Computed values

* cyclic surface species cyclo[C(CH2)CHCHCHCH] on the mixed hafnium/nitrogen-terminated HfN(100) face: optB88-vdW//rev-vdW-DF2 (remark: the same calculation in rev-vdW-DF2 missed its lab check on binding energies) adsorption Gibbs free energy ΔG_ads(T, p) at T = 200 °C and p = 10 Pa, harmonic approximation -2.14 eV, adsorption Gibbs free energy ΔG_ads(T, p) at T = 300 °C and p = 10 Pa, harmonic approximation -1.87 eV, adsorption Gibbs free energy ΔG_ads(T, p) at T = 400 °C and p = 10 Pa, harmonic approximation -1.60 eV
* (OH + H)/Ge(100)-(2×1) (one pair on each dimer, every OH on the same side of the row), etch step (*Ge)2(*GeH)Ge(OH) + HF(g) + HF(g) → (*Ge)(*GeH)GeF(OH) + *GeH + HF(g) (HF breaking the Ge-Ge back bond, with a second HF as the proton's relay), at the Ge that starts bonded to O at 1.80, Ge at 2.44, Ge at 2.45 and Ge at 2.52 Å, whose 2.44 Å bond breaks, 1.28 nm² cell: r2SCAN+rVV10 (remark: this method missed its lab check on barriers; the relay never takes the proton) E(TS) − E(adsorbed reactants) 1.95 eV, barrier height relative to the separated reactants 0.25 eV, Ea,rev (from adsorbed products) 1.01 eV
* the reactant complex of the gas-phase protolysis WBr5 + H2O2 → W(OOH)Br4 + HBr, doublet: r2SCAN-D4//ωB97X-D3(BJ) (remark: not checked against measurements; strong spin-orbit coupling is left out) enthalpy relative to the separated reactants at 298 K -58.7 kJ/mol
* antipolar orthorhombic (Pbca) ZrO2 doped with 6.25 cat.% Sr, charge-compensated by oxygen vacancies on 3.12% of the O sites, clamped to the polar phase's (001) plane at 0% biaxial strain, in its own lowest orientation, one quasi-random Zr30Sr2O62 cell: r2SCAN+rVV10 (remark: not checked against measurements) pseudocubic lattice parameter, shortest axis 5.067 angstrom, pseudocubic lattice parameter bpc, with apc ≤ bpc ≤ cpc 5.149 angstrom, longest pseudocubic lattice parameter 5.293 angstrom
* EtSH adsorbed on α-quartz SiO2(0001) with 9.7 F per nm², coverage 0.70 per nm², intact: HSE06-D3//r2SCAN+rVV10 (remark: not checked against measurements) adsorption energy (negative if bound) -0.30 eV
* amorphous InGaZnO4 (cooled at 270 K/ps), O vacancy holding one H (charge 0; as H on metal; the missing O was bonded to 1 In and 2 Ga; nearest metals Ga at 1.7 Å, Ga at 1.7 Å, Zn at 2.9 Å, In at 3.4 Å and Zn at 3.5 Å): LAK on r2SCAN geometries (remark: not checked against measurements; a learned potential made the glass; this form is never the stable one in HSE06) rms EPR linewidth ΔB_rms (whole pattern, In, Ga and H hyperfine structure) 386.9 mT, square root of the second central moment of the full EPR spectrum due to In, Ga and H hyperfine interactions without the nucleus contributing most 10.0 mT, spin participation ratio (as a fraction of a cell of about 170 atoms) 0.043
* aqueous cleavage of the Si-Si bond of SiH(OSiH3)(SiH3)-SiH3 (a cluster model of silicon's native oxide) by HF with H3O⁺, 3 further explicit waters, etchant at 1 mol/L, its parts already together, direct path with no adduct: ωB97M-V/C-PCM//B3LYP-D4 (remark: this method missed its lab check; the change with temperature is unreliable) decadic logarithm of the Eyring–Polanyi rate per bond in s⁻¹ at 80 °C with the pre-formed etchant complex at 1 mol dm⁻³ -12.2
* BAs (space group F-43m) doped with Ge to 2.3×10²¹ cm⁻³ (6.25% substitution of As), periodic array of neutral dopants, at the undoped r2SCAN lattice: r2SCAN meta-GGA (remark: not checked against measurements) Δ(EV − EF) due to SOC for the undoped host with rigid bands at the same hole concentration p 0.065 eV
* diffusion of the O self-interstitial along the (10-14) twin boundary in corundum Al2O3, charge 0: HSE06 hybrid DFT (remark: the same calculation in r2SCAN missed its lab check) ΔE_seg (reference: same defect in bulk Al2O3, negative = segregation favored) -2.12 eV
* bare monoclinic ZrO2(-111), C atom (bonded to 3 H and C; one of 3 alike) of intact adsorbed dicobalt hexacarbonyl tert-butylacetylene, coverage 0.75 per nm²: PBEsol ΔSCF on r2SCAN+rVV10 geometries (remark: its lab check passed, but had no case like this; at best metastable, as a reacted form is lower) C 1s BE (vs. E_vac of the adsorbate-free surface, one-point calibration to experiment) 289.34 eV
* reaction TiI4(g) + 2 SiHCl3(g) + 2 H2(g) → TiSi(s) + SiCl4(g) + 2 HCl(g) + 4 HI(g): ωB97M(2) with measured sublimation enthalpies and rev-vdW-DF2's formation energy of the solid (remark: the same calculation in ωB97M-V missed its lab check) ΔHr at 298 K 4.06 eV
* SiH4(ads) → SiH3(ads) + H(ads) on Si-terminated NbSi2(10-12), CH3O-precovered at 7.8 nm⁻², 1.53 nm² cell: RPBE//rev-vdW-DF2 (remark: the surface itself rearranges; an adsorbed state may be short-lived; it may split as it lands; the layer rearranges into a higher form than its reference, and a lower one may exist; no saddle was found on the path) barrier along the proposed path, relative to the adsorbed reactant 1.21 eV
* Sb at the Cu(111)/Ta2N(0001) coincidence interface (trigonal Ta2N, Ta-terminated), substituting for Cu 1.0 Å from the interface plane, one solute atom per 0.72 nm², matched at 13:9 surface cells, rotated by 13.9°, Ta2N strained by -1.2% and -1.2%: r2SCAN meta-GGA (remark: not checked against measurements; an idealized interface, with no sites tried inside the Ta2N) impurity segregation energy with respect to the substitutional position in bulk Cu (negative = attractive) -0.20 eV
* transfer of one hydrogen atom from SiH2Cl2* to the surface, leaving SiHCl2*, on NiSi(111) (Ni/Si-terminated, 8.6 preadsorbed CO/nm²), 1.16 nm² cell: harmonic transition-state theory on RPBE//rev-vdW-DF2 (remark: the barrier may be too high, as the path starts above the reactants' lowest state) log10 of the reactive sticking probability at 300 °C, assuming no blocking by the layer -25.1
* fluorinated wurtzite-phase ZnO(10-10) carrying 11.9 F/nm², surface O atom (bonded to 3 Zn, and to Zr of the adsorbate; 1.7 Å below the adsorbate-free surface's top heavy atom) beside reacted ZrCl4 (split into Cl3F2Zr (with F2 from the slab, on O and Zn) and Cl (on Zn)), coverage 0.75 per nm²: HSE06 ΔSCF on r2SCAN+rVV10 geometries (remark: its lab check passed, but had no case like this; the surface is metastable, as it has a lower form; other products may be lower) O 1s BE (vs. E_vac of the adsorbate-free surface, one-point calibration to experiment) 537.60 eV, EB(O 1s) − EB(substrate O 1s) 0.35 eV
* subsurface F_i in RuAl(100) (Al termination), the most weakly bound atom of an adsorbed layer of 5.6 F atoms/nm² (4 per cell), with the others left on the surface, most stable site up to 2.15 Å deep: BEEF-vdW on rescaled rev-vdW-DF2 geometries (remark: the same calculation in rev-vdW-DF2 missed its lab check on pure metals; metastable, as a structure with another adatom moved lies lower; reference state: has an imaginary mode, so a lower structure may lie near) energy difference ΔE with respect to F at the surface adsorption site 5.13 eV
* the aqueous cleavage of the Si-O bond of Si(OSiH3)F2-OSiH3 (a cluster model of SiO2) by H3PO4, 4 further explicit waters, etchant at 1 mol/L, associative path: ωB97M-V/C-PCM//B3LYP-D4 (remark: this method missed its lab check) G_rel of the reactant complex (RC) at 25 °C, with the infinitely separated reactants set to zero 37.9 kJ/mol, activation free energy from the separated reactants to the first transition state (Si–O bond formation) at 25 °C 59.9 kJ/mol, ΔG(INT1, adduct) at 25 °C relative to separated reactants 38.0 kJ/mol, ΔG(IM2) relative to isolated reactants (adduct, T = 25 °C) 53.8 kJ/mol, Gibbs free energy of TS3 (Si-O bond cleavage) relative to the separated reactants at 25 °C 61.1 kJ/mol, free energy of the product complex with respect to the isolated reactants at 25 °C 52.8 kJ/mol
* 3C-SiC (F-43m), Mo-for-Si substitution, 3C polytype, charge +1, spin 1/2, about D2d symmetry, nucleus: Mo with 4 C at 1.98 Å, part of the defect and with the most spin: DD-PBE0 on HSE06 geometries (remark: not checked against measurements) ⁹⁵Mo quadrupolar coupling constant CQ -5.33 MHz
* pristine InAs(110), etch step HCl(g) → Cl (on 1 In) + H (on 1 As) (HCl splitting its H-Cl bond, starting over In and As), 1.57 nm² cell: rev-vdW-DF2//r2SCAN+rVV10 (remark: not checked against measurements) E(TS) − E(adsorbed reactants) 0.01 eV, barrier height relative to the separated reactants -0.49 eV, reverse barrier height 0.43 eV
* (Y, V) co-doped monoclinic HfO2 (P21/c) with 6.25% Y and 6.25% V on the cation sites, stress-free, one quasi-random Hf28Y2V2O64 cell: r2SCAN+rVV10 (remark: not checked against measurements) bulk modulus (Voigt–Reuss–Hill average) 182 GPa, GH 88 GPa
* (001)-oriented ferroelectric PbTiO3 film (P4mm) sandwiched between short-circuited ruthenium-terminated RuAl(001) electrodes, 16 cation planes thick, ending in TiO2 below and PbO above, CsCl-type RuAl strained to fit the film, abrupt single-domain model, polarized away from the top interface: PBEsol with a finer k-mesh on r2SCAN+rVV10 geometries (remark: the same calculation in HSE06 missed its lab check; the electrode is strained by up to 8.0%; carriers spilled into the film in r2SCAN+rVV10, so barriers and fields reflect a pinned band edge, not the interface) electron barrier height for polarization directed away from the interface 0.30 eV, n-type SBH (polarization into the interface) -0.16 eV, hole barrier Φh at the interface with negative bound polarization charge 1.37 eV, hole Schottky barrier height with polarization pointing toward the interface 1.83 eV
* Pca2₁ Hf0.75Zr0.25O2 with 6.25% Gd on cation sites, compensated by vacancies on 1.56% of O sites, stress-free, one quasi-random Hf23Zr7Gd2O63 cell, uniform polarization reversal with the polar and spacer layers swapping roles: r2SCAN+rVV10 anion switching displacement relative to the cations (mean) 0.543 angstrom, effective anion charge averaged over the switching path -1.95 e
* O-deficient, Ba-doped monoclinic HfO2 (P21/c), 6.25% of cation sites holding Ba and 3.12% of O sites empty for charge neutrality, clamped to the polar phase's (111) plane at +2% biaxial strain, in its own lowest orientation, one quasi-random Hf30Ba2O62 cell: r2SCAN meta-GGA (remark: not checked against measurements; the monoclinic phase is strongly distorted) calculated energy gap (counting any defect levels) 4.45 eV
* iodine loss from adsorbed SiBrI (SiBrI* → SiBr* + I*) on the Si/Ti-terminated C54-TiSi2(131) slab with bulk axes a < b < c: optB88-vdW//rev-vdW-DF2 (remark: the same calculation in rev-vdW-DF2 missed its lab check; a bond is so stretched that an adsorbate may be little more than its pieces; the saddle has no imaginary mode on a rigid slab; further bonds break past the saddle; the top lies below the separated reactants or products) activation barrier relative to the adsorbed reactant 0.03 eV
* h-BN, N-on-B antisite, at the measured lattice, charge -1, spin 1/2, about Cs symmetry, nucleus: N with 2 N at 1.42 Å, part of the defect and with the most spin: DD-PBE0 on HSE06 geometries (remark: a lower, rearranged state exists) isotropic part of the nitrogen-14 hyperfine tensor 54.0 MHz, axial part b of the ¹⁴N hyperfine interaction (A∥ = a_iso + 2b) 38.2 MHz, e²Qq/h (¹⁴N) 4.88 MHz, local spin population from Voronoi analysis 0.622 electrons
* hydroxyl-covered hexagonal La2O3(0001) bearing 10.0 OH groups per square nanometer, surface O atom (bonded to 4 La; 3.1 Å below the adsorbate-free surface's top heavy atom) beside intact adsorbed HCOOH, coverage 0.83 per nm²: r2SCAN ΔSCF on r2SCAN+rVV10 geometries (remark: its lab check passed, but had no case like this; one of several forms of this termination; the surface is metastable, as it has a lower form; at best metastable, as a reacted form is lower; a bond of the surface opens; a little less sure, as it converged slowly) O 1s BE (vs. E_vac of the adsorbate-free surface, one-point calibration to experiment) 531.81 eV
* bare (110)-oriented Mo, band of the rock of CH3 bonded to Mo and Si (the 2nd highest in wavenumber of 3 such; 2 modes per cell) at the reacting site before the step Cl* + SiMe3* → SiMe3Cl (earlier: SiMe3Cl dissociates at its bond to Cl), 1.1 nm² cell: r2SCAN+rVV10 (remark: not checked against measurements) integrated IR absorption intensity per cell, polarised along the surface normal 0.6 km/mol
* Si vacancy defect near the (111) Si/SiO2 interface, 1.5 Å into the Si from interface 2, at a site bonded to 4 Si: HSE06 hybrid DFT (remark: one site in one model; one charge is only metastable; the defect moves or rebonds away from this site; this method missed its lab check) vertical charge transition level above the Si VBM (charge +2 → +1) -0.11 eV, E_rel (q: +2 → +1, after the vertical transition) 0.26 eV, 1D configuration coordinate offset ΔQ, charge states +2/+1 2.1 amu^½ Å
* layer of adsorbed CO on the Al/Cu-terminated (101) facet of θ-CuAl2, 1.41 nm² cell: rev-vdW-DF2 (remark: the surface itself rearranges; at best metastable in rev-vdW-DF2; a forced packing, past saturation) WF at 17.1 per nm² 5.21 eV, layer-averaged Bader charge of the adsorbates at a surface density of 17.1 nm⁻² -1.01 e
* bixbyite In2O3, Zr-for-In substitution paired with a Zn-for-In substitution, charge +1, spin 1/2, on the In site with 6 O at a mean 2.19 Å and the In site with 6 O at a mean 2.19 Å, about C1 symmetry, nucleus: In with 6 O at 2.14 to 2.27 Å, 2.27 Å from the atom with the most spin: HSE06 hybrid DFT (remark: the isotropic part lacks core polarization) A(¹¹⁵In) principal value (smallest in magnitude) -53.3 MHz, A(¹¹⁵In) principal value (second largest in magnitude) -55.2 MHz, largest-magnitude principal value of the ¹¹⁵In hyperfine tensor -59.8 MHz
* Al(CH3)(OH)2 + H2O → Al(OH)3 + CH4 (gas-phase protonolysis): ωB97X-D3(BJ) Al–O internuclear separation for the new bond in the first-listed product 1.69 angstrom, first-product Mayer bond order for the newly created Al–O bond 1.23, Hirshfeld stockholder charge on the first product's aluminum atom 0.72 e, newly formed H–C bond distance in product 2 1.10 angstrom, MBO of the newly formed H–C bond in product 2 1.00
* conversion of adsorbed CH3OH to adsorbed CH2OH plus adsorbed hydrogen on Ru(10-15) covered beforehand by 2.2 TMM per nm², 1.35 nm² cell, tmm: trimethylenemethane: optB88-vdW//rev-vdW-DF2 (remark: not checked against measurements; the layer rearranges into a lower form than its reference; the layer has a lower arrangement that the search missed; the search may have missed a lower arrangement of the layer) ΔEr (each adsorbed species calculated separately) -0.16 eV